{"compound": "Hf₂PtSSe₄Te", "space_group": "Cm", "method": "LDA", "remark": "doubtful: it includes the strain energy of another functional's geometry", "energy of mixing from Hf2PtSe4Te2 and Hf2PtSe4S2 in the Cm structure [meV/atom]": -20.60}